Simulation summary

With LAK ΔSCF on r2SCAN geometries, we obtain for a Zn atom (neighbours O at 1.89, 1.91, 1.94 and 2.01 Å; nearest metal Ga at 2.86 Å; 3.48 Å from the defect) at an O vacancy (charge +2; the missing O was bonded to 1 In and 3 Zn; nearest metals Zn at 1.8 Å, Zn at 2.7 Å, In at 3.1 Å, Zn at 3.5 Å and Ga at 3.6 Å) in amorphous oxide with a metal composition of In:Ga:Zn = 2:1:2 (remark: not checked against measurements; a learned potential made the glass; includes a lasting rearrangement of the glass; without the cell's charged background, about 0.2 eV higher per unit of positive charge) a core-level Zn 2p binding-energy shift (relative to its element's mean in the defect-free film) of -1.02 eV. With HSE06 ΔSCF on r2SCAN geometries, we obtain for a Zn atom (with a share of the trapped electrons; neighbours O at 1.97, 1.97 and 2.00 Å; nearest metal In at 2.56 Å; 2.48 Å from the defect) at an O vacancy holding one H (charge -1; as H on metal; the missing O was bonded to 2 In and 2 Zn; nearest metals Zn at 1.9 Å, In at 2.1 Å, In at 2.1 Å, Zn at 2.5 Å and In at 3.2 Å) in amorphous oxide with a metal composition of In:Ga:Zn = 5:1:6 (remark: not checked against measurements; a learned potential made the glass; it may ionize in a larger cell; metals trap two of the electrons, and in HSE06 such forms are almost never as stable as charge +1; without the cell's charged background, about 0.2 eV higher per unit of positive charge) a core-level Zn 2p binding-energy shift (relative to its element's mean in the defect-free film) of -0.07 eV. With HSE06 ΔSCF on r2SCAN geometries, we obtain for a Zn atom (neighbours O at 1.92, 2.05, 2.10 and 2.12 Å; nearest metal Ga at 2.76 Å; 2.42 Å from the defect) at an O vacancy (charge +2; the missing O was bonded to 2 Ga and 2 Zn; nearest metals Ga at 2.1 Å, Zn at 2.4 Å, Zn at 2.8 Å, Ga at 3.0 Å and Zn at 3.4 Å) in amorphous Ga-Zn-O with Ga:Zn = 1:2 (remark: not checked against measurements; a learned potential made the glass; includes a lasting rearrangement of the glass; without the cell's charged background, about 0.2 eV higher per unit of positive charge) a core-level Zn 2p binding-energy shift (relative to its element's mean in the defect-free film) of 0.60 eV. With r2SCAN ΔSCF, we obtain for the nearest metal to an H on metal at an O vacancy holding two H (charge 0) in InGaZnO4 in the amorphous state (remark: not checked against measurements; a learned potential made the glass; some sites aren't minima in HSE06; some sites include a lasting rearrangement of the glass) a core-level Zn 2p binding-energy shift (relative to its element's mean in the defect-free film, mean over 14 sites where that is Zn) of 0.16 eV, a core-level Zn 2p binding-energy shift (relative to its element's mean in the defect-free film, lowest of 14 sites where that is Zn) of -0.43 eV, a core-level Zn 2p binding-energy shift (relative to its element's mean in the defect-free film, highest of 14 sites where that is Zn) of 0.65 eV, a scatter (1σ) of the core-level Zn 2p binding-energy shift (over 14 sites where that is Zn) of 0.30 eV, a core-level Zn 2p binding-energy shift (relative to its element's mean in the defect-free film, mean over the 8 sites where it's bonded to 3 O and 1 H) of 0.22 eV and a core-level Zn 2p binding-energy shift (relative to its element's mean in the defect-free film, mean over the 3 sites where it's bonded to 4 O and 1 H) of -0.29 eV. With HSE06 ΔSCF on r2SCAN geometries, we obtain for a Zn atom (neighbours O at 1.97, 1.98 and 2.17 Å; H at 1.53 Å; nearest metal Zn at 2.83 Å; 1.53 Å from the defect) at interstitial H (charge -1; as H on metal; nearest metals Zn at 1.5 Å, In at 2.0 Å, In at 3.3 Å, Zn at 3.6 Å and In at 3.7 Å) in amorphous In-Ga-Zn oxide (In:Ga:Zn = 1:1:2) (remark: not checked against measurements; a learned potential made the glass; usually not the lowest form at this charge; includes a lasting rearrangement of the glass; without the cell's charged background, about 0.2 eV higher per unit of positive charge) a core-level Zn 2p binding-energy shift (relative to its element's mean in the defect-free film) of 0.38 eV. With r2SCAN ΔSCF, we obtain for the metal atom (of those within 4 Å) whose 1s level changes most at interstitial H (charge +1) in amorphous In-Zn-O with In:Zn = 1:5 (remark: not checked against measurements; a learned potential made the glass; without the cell's charged background, about 0.2 eV higher per unit of positive charge; most sites include a lasting rearrangement of the glass) a core-level Zn 2p binding-energy shift (relative to its element's mean in the defect-free film, mean over 7 sites where that is Zn) of 0.15 eV, a core-level Zn 2p binding-energy shift (relative to its element's mean in the defect-free film, lowest of 7 sites where that is Zn) of -0.09 eV and a core-level Zn 2p binding-energy shift (relative to its element's mean in the defect-free film, highest of 7 sites where that is Zn) of 0.55 eV. Calculations on a Zn atom (neighbours O at 1.95, 1.99 and 2.05 Å; H at 1.64 Å; nearest metal In at 2.87 Å; 1.64 Å from the defect) at interstitial H (charge -1; as H on metal; nearest metals Zn at 1.6 Å, In at 2.1 Å, In at 2.3 Å, Zn at 2.6 Å and Zn at 3.1 Å) in amorphous In-Zn-O with In:Zn = 1:1 with r2SCAN ΔSCF (remark: not checked against measurements; a learned potential made the glass; usually not the lowest form at this charge; includes a lasting rearrangement of the glass; without the cell's charged background, about 0.2 eV higher per unit of positive charge) yield a core-level Zn 2p binding-energy shift (relative to its element's mean in the defect-free film) of 0.43 eV. Calculations on a Zn atom (neighbours O at 1.87, 1.96, 2.05 and 2.08 Å; nearest metal Ga at 2.79 Å; 2.65 Å from the defect) at interstitial H (charge +1; as a hydroxyl; nearest metals Ga at 2.5 Å, Zn at 2.6 Å, Zn at 2.6 Å, Zn at 2.7 Å and Zn at 2.7 Å) in amorphous oxide with a metal composition of In:Ga:Zn = 1:3:2 with r2SCAN ΔSCF (remark: not checked against measurements; a learned potential made the glass; without the cell's charged background, about 0.2 eV higher per unit of positive charge) yield a core-level Zn 2p binding-energy shift (relative to its element's mean in the defect-free film) of 0.32 eV. Calculations on a Zn atom (with a share of the trapped electrons; neighbours O at 1.91 and 1.93 Å; nearest metal In at 2.57 Å; 4.62 Å from the defect) at interstitial H (charge -1; as a hydroxyl; nearest metals In at 2.6 Å, Ga at 2.6 Å, Ga at 2.8 Å, In at 2.8 Å and In at 3.1 Å) in amorphous oxide with a metal composition of In:Ga:Zn = 10:1:1 with r2SCAN ΔSCF (remark: not checked against measurements; a learned potential made the glass; it may ionize in a larger cell; metals trap two of the electrons, and in HSE06 such forms are almost never as stable as charge +1; includes a lasting rearrangement of the glass; without the cell's charged background, about 0.2 eV higher per unit of positive charge) yield a core-level Zn 2p binding-energy shift (relative to its element's mean in the defect-free film) of 0.60 eV. Calculations on a Zn atom (neighbours O at 1.93, 1.97 and 2.00 Å; H at 1.67 Å; nearest metal Zn at 2.80 Å; 1.67 Å from the defect) at interstitial H (charge -1; as H on metal; nearest metals Zn at 1.7 Å, In at 1.9 Å, Zn at 2.8 Å, Zn at 2.9 Å and Zn at 3.2 Å) in amorphous In-Ga-Zn oxide (In:Ga:Zn = 1:3:6) with HSE06 ΔSCF on r2SCAN geometries (remark: not checked against measurements; a learned potential made the glass; usually not the lowest form at this charge; without the cell's charged background, about 0.2 eV higher per unit of positive charge) yield a core-level Zn 2p binding-energy shift (relative to its element's mean in the defect-free film) of 0.16 eV. Calculations on a pair made of Cu at the Zn position and a Zn self-interstitial in ZnO (zinc oxide) (charge +1, atom: Zn with 4 O at 1.90 to 2.24 Å, 1 Cu at 2.27 Å and 2 Zn at 2.65 Å, part of the defect) with PBEsol ΔSCF on r2SCAN geometries (remark: such values missed their lab check, which had only other elements) yield a core-level Zn 2p binding-energy shift (relative to the perfect crystal) of 1.07 eV. Calculations on a Zn atom (bonded to 3 O at 1.92 to 2.12 Å and 1 Cl at 2.36 Å; bonded to the added Cl; 0.2 Å into the amorphous InGa3Zn2O8 from the interface) at an O vacancy with added Cl (charge +1; 0.8 Å into the amorphous InGa3Zn2O8 from the interface) in a stack of a-Al2O3 on a-InGa3Zn2O8 with r2SCAN ΔSCF on HSE06 geometries (remark: atoms' shifts narrowly missed their lab check; one small model of the interface) yield a core-level Zn 2p binding-energy shift (relative to the mean line inside the amorphous InGa3Zn2O8 without the defect) of 1.29 eV. With LAK ΔSCF on r2SCAN geometries, we obtain for a Zn atom (neighbours O at 1.95, 1.96 and 1.99 Å; H at 1.67 Å; nearest metal Zn at 2.79 Å; 1.67 Å from the defect) at interstitial H (charge -1; as H on metal; nearest metals Zn at 1.7 Å, Zn at 1.8 Å, Zn at 2.2 Å, Zn at 2.7 Å and Zn at 2.9 Å) in amorphous oxide with a metal composition of In:Ga:Zn = 1:1:4 (remark: not checked against measurements; a learned potential made the glass; usually not the lowest form at this charge; without the cell's charged background, about 0.2 eV higher per unit of positive charge) a core-level Zn 2p binding-energy shift (relative to its element's mean in the defect-free film) of 0.09 eV. Calculations on a Zn atom (neighbours O at 1.92, 1.98, 2.01 and 2.03 Å; nearest metal Ga at 3.00 Å; 2.03 Å from the defect) at an O vacancy (charge +2; the missing O was bonded to 2 In and 1 Zn; nearest metals Zn at 2.0 Å, In at 2.3 Å, In at 2.6 Å, Ga at 3.2 Å and Zn at 3.3 Å) in amorphous oxide with a metal composition of In:Ga:Zn = 3:1:2 with HSE06 ΔSCF on r2SCAN geometries (remark: not checked against measurements; a learned potential made the glass; without the cell's charged background, about 0.2 eV higher per unit of positive charge) yield a core-level Zn 2p binding-energy shift (relative to its element's mean in the defect-free film) of 0.59 eV. With HSE06 ΔSCF on r2SCAN geometries, we obtain for a Zn atom (with a share of the trapped electrons; neighbours O at 1.92, 1.96 and 2.02 Å; nearest metal In at 2.67 Å; 1.98 Å from the defect) at an O vacancy (charge 0; the missing O was bonded to 2 In and 2 Zn; nearest metals In at 2.0 Å, Zn at 2.0 Å, Zn at 2.1 Å, In at 2.4 Å and Zn at 3.4 Å) in amorphous In-Zn-O with In:Zn = 1:2 (remark: not checked against measurements; a learned potential made the glass; it may ionize in a larger cell) a core-level Zn 2p binding-energy shift (relative to its element's mean in the defect-free film) of -0.17 eV. With r2SCAN ΔSCF, we obtain for Zn at the Ti position in rutile titanium dioxide [P42/mnm] (charge 0, atom: Zn with 5 O at 1.97 to 2.04 Å, part of the defect) (remark: such values missed their lab check, which had only other elements) a core-level Zn 2p binding-energy shift (relative to Zn on Ti's site at charge -2) of 0.35 eV, an initial-state part of the Zn 2p shift (relative to Zn on Ti's site at charge -2) of 0.49 eV and a final-state (screening) part of the Zn 2p shift (relative to Zn on Ti's site at charge -2) of -0.14 eV. With HSE06 ΔSCF on r2SCAN geometries, we obtain for a Zn atom (neighbours O at 1.93, 1.95 and 2.07 Å; H at 1.77 Å; nearest metal Zn at 2.96 Å; 1.77 Å from the defect) at an O vacancy holding one H (charge +1; as H on metal; the missing O was bonded to 3 In and 1 Zn; nearest metals Zn at 2.0 Å, In at 2.1 Å, In at 2.2 Å, In at 2.7 Å and Zn at 2.8 Å) in amorphous In-Zn oxide (In:Zn = 1:3) (remark: not checked against measurements; a learned potential made the glass; without the cell's charged background, about 0.2 eV higher per unit of positive charge) a core-level Zn 2p binding-energy shift (relative to its element's mean in the defect-free film) of 0.20 eV. With r2SCAN ΔSCF, we obtain for a Zn atom (neighbours O at 1.93, 1.99, 2.02 and 2.05 Å; nearest metal Zn at 2.96 Å; 2.33 Å from the defect) at interstitial H (charge +1; as a hydroxyl; nearest metals Zn at 2.3 Å, Zn at 2.4 Å, Zn at 2.5 Å, Zn at 2.7 Å and Zn at 2.7 Å) in amorphous Ga-Zn-O with Ga:Zn = 1:5 (remark: not checked against measurements; a learned potential made the glass; includes a lasting rearrangement of the glass; without the cell's charged background, about 0.2 eV higher per unit of positive charge) a core-level Zn 2p binding-energy shift (relative to its element's mean in the defect-free film) of 0.33 eV. With HSE06 ΔSCF on r2SCAN geometries, we obtain for a Zn atom (with a share of the trapped electrons; neighbours O at 1.86, 2.00 and 2.21 Å; nearest metal In at 2.60 Å; 1.64 Å from the defect) at an O vacancy holding one H (charge -1; as H on metal; the missing O was bonded to 1 In, 1 Ga and 2 Zn; nearest metals Zn at 1.6 Å, In at 2.0 Å, In at 2.2 Å, Zn at 2.3 Å and Ga at 3.0 Å) in amorphous oxide with a metal composition of In:Ga:Zn = 4:2:3 (remark: not checked against measurements; a learned potential made the glass; it may ionize in a larger cell; metals trap two of the electrons, and in HSE06 such forms are almost never as stable as charge +1; without the cell's charged background, about 0.2 eV higher per unit of positive charge) a core-level Zn 2p binding-energy shift (relative to its element's mean in the defect-free film) of 0.13 eV.